DFT results

rev-vdW-DF2 gives CHC(O)CHC(CH)O* on Ir(100) a total net Bader charge summed over the adsorbate atoms of -1.04 e, a Δφ on adsorption at 1.19 nm² per adsorbate of -0.42 eV and an ω_max of the adsorbate (harmonic) of 3073 cm-1.

rev-vdW-DF2 predicts that HCOOH adsorbed on the (10-15) surface of ruthenium precovered with 1.2 dmpd per nm² (1.69 nm² cell, dmpd: 2,4-dimethylpentadienyl) has a total net Bader charge summed over the adsorbate atoms of -0.51 e, a change in surface work function after adsorption of 0.00 eV and an ω_max of the adsorbate (harmonic) of 3524 cm-1.

rev-vdW-DF2 predicts that CH3CHI* on O-precovered Mo(110), 10.7 O nm⁻² (lateral cell area: 1.12 nm²) (remark: the layer rearranges into a higher form than its reference, and a lower one may exist; an adsorbed state may be short-lived; the layer has a lower arrangement that the search missed) has a total net Bader charge summed over the adsorbate atoms of -0.19 e, a change in surface work function after adsorption of -0.73 eV and an ω_max of the adsorbate (harmonic) of 3041 cm-1.

rev-vdW-DF2 gives RhCl3 adsorbed on Rh(111) precovered with 5.0 C2H5 per nm² (1.01 nm² cell) (remark: an adsorbed state may be short-lived; it may split as it lands) a total net Bader charge summed over the adsorbate atoms of -0.78 e, a change in surface work function after adsorption of 0.91 eV and an ω_max of the adsorbate (harmonic) of 316 cm-1.